DFT results

A surface Ti atom (bonded to 5 N, and to C of the adsorbate; 0.1 Å above the adsorbate-free surface's top heavy atom) beside intact adsorbed CH3 on pristine TiN(100) (adsorbed at a surface density of 0.86 × 10¹⁴ per cm²) was studied in RPBE ΔSCF on r2SCAN+rVV10 geometries (remark: its lab check passed, but had no case like this; its calibration, in a metal, may not carry over), where its Ti 2p3/2 binding energy (referenced to the Fermi level, calibrated to one measured line) equals 455.06 eV.
Within ωB97X-D3(BJ), gaseous SiHCl(OH)2 is found to have an electric dipole magnitude of 1.44 D.
An O atom (neighbours Zn at 1.94 Å (which has 4 O), Zn at 1.94 Å (4 O), In at 2.14 Å (6 O); 3.61 Å from the defect) at an O vacancy (charge 0; the missing O was bonded to 1 In and 3 Zn; nearest metals In at 1.8 Å, Zn at 1.9 Å, Zn at 2.1 Å, Zn at 2.7 Å and Zn at 3.7 Å) in amorphous In-Ga-Zn-O (In:Ga:Zn = 5:1:6) was studied in LAK ΔSCF on r2SCAN geometries (remark: not checked against measurements; a learned potential made the glass), where its O 1s XPS binding energy shift vs. the mean over O atoms in the defect-free film equals -0.19 eV.
An O atom (bonded to 2 In and 1 Ga; 3.58 Å from the defect) at interstitial H (charge +1; as a hydroxyl; nearest metals Ga at 2.4 Å, In at 2.6 Å, Zn at 2.7 Å, Ga at 2.9 Å and Zn at 3.4 Å) in amorphous InGaZnO4 of low density (5.24 g/cm³) was studied in LAK on r2SCAN geometries (remark: such values missed their lab check; a learned potential made the glass), where its ¹⁷O quadrupole coupling constant (C_Q) equals 5.07 MHz.
an extra nickel atom in CH₂-bridged organosilicate glass (SiCOH) with a CH₂ bridge fraction of 0.25 (charge state +2, averaged over the lowest-energy site in each cell) was studied in DFT (r2SCAN) (remark: the glass is a bond-switching model), where its Bader effective charge of Ni, positive for electron loss equals 1.33 e and its total spin magnetic moment equals 2 μB.
CHCCHCCF₂* → CCCHCCF₂* + H* on Al/Cu-terminated θ-CuAl₂(101) was studied in rev-vdW-DF2 (remark: not checked against measurements), where its energy change of the surface reaction, each species adsorbed on its own equals 0.20 eV.
Within PBEsol ΔSCF on HSE06 geometries, a Si atom (bonded to 3 O at 1.62 to 1.63 Å and 1 Si at 2.40 Å; 1.2 Å from the defect's centre; 2.9 Å into the amorphous SiO2 from the interface) at an O vacancy (charge 0; 1.9 Å into the amorphous SiO2 from the interface) in a stack of o-Hf₀.₅Zr₀.₅O₂(100) on a-SiO₂ (remark: atoms' shifts narrowly missed their lab check; one small model of the interface; the alloy is an ordered stand-in; the frozen core made Si's shifts 12% too large in test molecules) is found to have a Si 2p core-level shift relative to the same atom in the defect-free structure of -0.47 eV, a Si 2p chemical shift due to initial-state effects, relative to the same atom in the defect-free system of 0.05 eV and a final-state contribution to the Si 2p core-level shift relative to the same atom without the defect of -0.52 eV.
Within ωB97M-V//ωB97X-D3(BJ), the gas-phase dissociation YCp2Br⁺ → YCpBr⁺ + Cp (remark: not checked against measurements) is found to have a ΔE_diss(0 K) of 1.99 eV.
Within HSE06 on r2SCAN geometries, an O atom (bonded to 2 Ga and 1 Zn; 3.75 Å from the defect) at an O vacancy holding one H (charge +1; as H on metal; the missing O was bonded to 3 Ga; nearest metals Ga at 1.6 Å, Ga at 2.7 Å, Ga at 3.2 Å, Ga at 3.4 Å and Zn at 3.4 Å) in amorphous GaZnO_x (Ga/Zn = 2/1) (remark: such values missed their lab check; a learned potential made the glass) is found to have a ¹⁷O quadrupole coupling constant (C_Q) of 5.29 MHz.
Ag on Si's site in 4H-SiC (space group P63mc) (4H polytype, charge -2, spin 1/2, on the hexagonal site of Si, about C1 symmetry, nucleus: Si with 4 C at 1.81 to 1.90 Å, 1.81 Å from the atom with the most spin, mean of 2 alike) was studied in hybrid DFT (HSE06) (remark: the isotropic part lacks core polarization), where its A_iso(²⁹Si) equals 16.5 MHz and its silicon-29 dipolar hyperfine coupling constant (A∥ − A_iso)/2 equals 0.19 MHz.
Within RPBE//rev-vdW-DF2, the elementary step SiH₃CH₃* → SiH₂CH₃* + H* on the Si-precovered (15.8 per nm²) Si-terminated PtSi(011) surface, axes b < a < c (cell cross-section 1.58 nm^2) (remark: the surface itself rearranges; the search may have missed a lower arrangement of the layer; the reactant is unbound in this method, so this means little) is found to have an Ea from the adsorbed reactant of 0.87 eV.
Within DFT (PBEsol), the band of the symmetric As-H stretch of AsH2 bonded to Ge (one mode per cell) at the reacting site after the step AsH3(g) → AsH2* + H* (at the two atoms of one dimer (bare Ge and bare Ge)) on bare Ge(001)-2×1 (supercell cross-section 2.6 nm²) (remark: not checked against measurements; the product may have lower forms) is found to have an IR intensity per cell from the dynamic dipole normal to the surface of 0.0 km/mol.
Within DFT (r2SCAN), an O atom (bonded to 2 Ga and 1 Zn at 1.86 to 2.02 Å) in amorphous GaZnO_x (Ga/Zn = 1/1) (sample 8, generated by quenching, no defect introduced) (remark: such values missed their lab check; a learned potential made the glass) is found to have a ¹⁷O quadrupole coupling constant (C_Q) of 4.61 MHz and an EFG asymmetry parameter η of 0.77.
Within r2SCAN+rVV10, the reaction Cl(g) → Cl(surface) on Cl/GaN(101̄0) with 12.2 Cl atoms nm⁻² adsorbed on the originally clean surface (0.99 nm^2 surface supercell) (remark: not checked against measurements; a rebuilt layer, which a real surface needn't reach) is found to have an avg. reaction energy, zero to current coverage of -2.80 eV.
Within r2SCAN on HSE06 geometries, a K substitutional on Ga (KGa) in monoclinic Ga₂O₃ (charge +2, spin 2, on the Ga site with 4 O at a mean 1.84 Å, about C1 symmetry, nucleus: O with 2 Ga at 1.85 to 1.87 Å and 1 K at 2.29 Å, 3.77 Å from the atom with the most spin) (remark: a lower, rearranged state exists; the ground state is unsure) is found to have a spin density integrated over the atom's Voronoi cell of 0.613 electrons.
Within DFT (r2SCAN), a Ga atom (bonded to 4 O; 3.74 Å from the defect) at an O vacancy with one H 3.6 Å away (charge -1; as H on metal; the missing O was bonded to 3 In and 1 Ga; the metals nearest to the vacant site are Ga at 1.3 Å, In at 1.7 Å, In at 2.6 Å, In at 2.6 Å and In at 3.7 Å) in amorphous InGaO_x (In/Ga = 3/1) (remark: such values missed their lab check; a learned potential made the glass; metals trap two of the electrons, and in HSE06 such forms are almost never as stable as charge +1) is found to have a ⁷¹Ga C_Q of 21.4 MHz and an EFG asymmetry parameter η of 0.75.